Simulation summary

r2SCAN meta-GGA gives Mg2TiGeO6 (#12) a density of 4.680 g/cm3, a mean nearest-neighbor separation of 1.942 Å, a unit cell dimension a of 9.357 Å, a cell length b of 2.841 Å, a unit-cell edge length c of 7.086 Å and a β (conventional cell) of 92.96 degrees.

r2SCAN meta-GGA gives ordered In0.5Al0.5P0.25As0.75 (#160) a density of 4.490 g/cm3, a mean nearest-neighbor separation of 2.487 Å, a unit cell dimension a of 4.125 Å, a unit-cell edge length c of 40.62 Å and an average distance from the As site to its 4 nearest neighbors of 2.559 Å.

r2SCAN meta-GGA gives TaTi5Rh2 (#115) a density of 8.200 g/cm3, a mean nearest-neighbor separation of 2.578 Å, a unit cell dimension a of 5.031 Å, a unit-cell edge length c of 5.009 Å and an average distance from the Ti site to its 14 nearest neighbors of 2.919 Å.

r²SCAN+D3(BJ) predicts that Hf3PtSe6Te2 (#10) has a density of 7.768 g/cm3, a mean nearest-neighbor separation of 2.648 Å, a unit cell dimension a of 6.477 Å, a cell length b of 3.800 Å, a unit-cell edge length c of 12.69 Å and a β (conventional cell) of 92.50 degrees.

r2SCAN meta-GGA gives ordered In0.5Al1.5NAs (#156) a density of 4.456 g/cm3, a mean nearest-neighbor separation of 2.074 Å, a unit cell dimension a of 3.660 Å, a unit-cell edge length c of 12.00 Å and an average distance from the In site to its 3 nearest neighbors of 2.219 Å.

r2SCAN meta-GGA gives Ba2CaF6 (#71) a density of 4.508 g/cm3, a mean nearest-neighbor separation of 2.462 Å, a unit cell dimension a of 4.217 Å, a cell length b of 5.993 Å, a unit-cell edge length c of 12.50 Å and an average distance from the Ca site to its 8 nearest neighbors of 2.437 Å.

r2SCAN meta-GGA gives Ru4PtAl5 (#123) a density of 9.078 g/cm3, a mean nearest-neighbor separation of 2.569 Å, a unit cell dimension a of 3.006 Å, a unit-cell edge length c of 14.86 Å and an average distance from the Ru site to its 8 nearest neighbors of 2.576 Å.

r2SCAN meta-GGA predicts that MgSc2Al (#225) has a density of 2.821 g/cm3, a mean nearest-neighbor separation of 3.000 Å, a unit cell dimension a of 6.927 Å and an average distance from the Sc site to its 8 nearest neighbors of 3.000 Å.

r2SCAN meta-GGA predicts that Mg2CdZnSe4 (I-42m) has a density of 4.340 g/cm3, a mean nearest-neighbor separation of 2.515 Å, a unit cell dimension a of 5.942 Å, a unit-cell edge length c of 11.76 Å and an average distance from the Se site to its 4 nearest neighbors of 2.565 Å.

r2SCAN meta-GGA gives WTiSi (#59) a density of 9.324 g/cm3, a mean nearest-neighbor separation of 2.568 Å, a unit cell dimension a of 3.256 Å, a cell length b of 4.108 Å, a unit-cell edge length c of 6.918 Å and an average distance from the Ti site to its 7 nearest neighbors of 2.714 Å.

r2SCAN meta-GGA gives ZrMoCN (#157) a density of 7.285 g/cm3, a mean nearest-neighbor separation of 2.092 Å, a unit cell dimension a of 5.323 Å, a unit-cell edge length c of 5.941 Å and a mean distance between the Zr site and its first-shell neighbors of 2.273 Å.

r2SCAN meta-GGA gives HfZrCuZn (#99) a density of 9.451 g/cm3, a mean nearest-neighbor separation of 2.797 Å, a unit cell dimension a of 3.219 Å, a unit-cell edge length c of 6.761 Å and an average distance from the Cu site to its 14 nearest neighbors of 3.011 Å.

r2SCAN meta-GGA predicts that IrZn2 (#225) (remark: doubtful: two programs disagree under PBEsol) has a density of 10.80 g/cm3.

GGA-PBEsol predicts that VNiSi (#194) has a density of 6.510 g/cm3, a mean nearest-neighbor separation of 2.387 Å, a unit cell dimension a of 3.955 Å, a unit-cell edge length c of 5.186 Å and an average distance from the V site to its 14 nearest neighbors of 2.621 Å.

r2SCAN meta-GGA predicts that Ca2AlTaO6 (#225) has a density of 5.657 g/cm3, a mean nearest-neighbor separation of 2.050 Å, a unit cell dimension a of 7.669 Å and an average distance from the Ca site to its 12 nearest neighbors of 2.712 Å.

r2SCAN meta-GGA gives Ti2Si3C5 (#156) a density of 3.489 g/cm3, a mean nearest-neighbor separation of 1.915 Å, a unit cell dimension a of 3.174 Å, a unit-cell edge length c of 13.09 Å and an average distance from the Ti site to its 4 nearest neighbors of 2.009 Å.

HSE06 hybrid DFT gives Rb2InBiBr5Cl (#1) a density of 3.813 g/cm3, a mean nearest-neighbor separation of 2.978 Å, a unit cell dimension a of 8.332 Å, a cell length b of 8.352 Å, a unit-cell edge length c of 8.208 Å and an average Cl nearest-neighbor distance of 2.725 Å.

HSE06 hybrid DFT predicts that Ca2C4N4SeS3 (P1) has a density of 2.337 g/cm3, a mean nearest-neighbor separation of 1.506 Å, a unit cell dimension a of 6.014 Å, a cell length b of 6.003 Å, a unit-cell edge length c of 7.843 Å and an average S nearest-neighbor distance of 1.620 Å.

r2SCAN meta-GGA predicts that Fr2NaGaCl5F (#107) has a density of 4.535 g/cm3, a mean nearest-neighbor separation of 2.526 Å, a unit cell dimension a of 7.437 Å, a unit-cell edge length c of 9.732 Å, an average F nearest-neighbor distance of 1.879 Å and an average Cl nearest-neighbor distance of 2.407 Å.

r2SCAN meta-GGA gives Ag2B (#164) a density of 8.912 g/cm3, a mean nearest-neighbor separation of 2.424 Å, a unit cell dimension a of 2.965 Å, a unit-cell edge length c of 11.09 Å and a mean distance between the Ag site and its first-shell neighbors of 2.843 Å.

r2SCAN meta-GGA gives CoIrNi2Cu8 (#139) a density of 10.54 g/cm3, a mean nearest-neighbor separation of 2.500 Å, a unit cell dimension a of 3.566 Å, a unit-cell edge length c of 21.73 Å, an average distance d_avg from Ir to the 12 nearest atoms of 2.584 Å and an average distance d_avg from Co to the 12 nearest atoms of 2.584 Å.

r2SCAN meta-GGA predicts that Ga2InNSb2 (Imm2) has a density of 6.032 g/cm3, a mean nearest-neighbor separation of 2.233 Å, a unit cell dimension a of 4.092 Å, a cell length b of 12.09 Å, a unit-cell edge length c of 5.694 Å and an average distance from the In site to its 2 nearest neighbors of 2.322 Å.

r2SCAN meta-GGA gives ZrVB4 (P6/mmm) (2 + 2 superlattice) a density of 5.709 g/cm3, a mean nearest-neighbor separation of 1.990 Å, a unit cell dimension a of 3.080 Å, a unit-cell edge length c of 13.13 Å, an average distance d_avg from Zr to the 12 nearest atoms of 2.530 Å and an average distance d_avg from V to the 12 nearest atoms of 2.316 Å.

r2SCAN meta-GGA predicts that Mg2Pd2Zn (Immm) has a density of 6.364 g/cm3, a mean nearest-neighbor separation of 2.587 Å, a unit cell dimension a of 4.029 Å, a cell length b of 5.623 Å, a unit-cell edge length c of 7.530 Å and an average distance from the Zn site to its 4 nearest neighbors of 2.499 Å.